DFT results

We ran HSE on CoNiAgCu in Pmm2, No. 25 and found that its total magnetic moment per atom is 0.8 μB/atom. When Cs2NaSmCl6 in Fm-3m, No. 225 (under 4 GPa pressure) is calculated with r2SCAN-L, the total magnetic moment per atom is 0.5 μB/atom.